A surface Ta atom (bonded to 5 N, and to N of the adsorbate; 0.5 Å below the adsorbate-free surface's top heavy atom) beside intact adsorbed N2 on bare cubic TaN(100), distorted (coverage 0.65 per nm²) was studied in RPBE ΔSCF on r2SCAN+rVV10 geometries (remark: its lab check passed, but had no case like this; the thin slab distorts; the surface is metastable, as it has a lower form; the slab is probably too thin, so it may be 0.4 eV off; its calibration, in a metal, may not carry over), where its EB(Ta 4f7/2) (EF = 0, calibrated to one experimental line) equals 23.68 eV.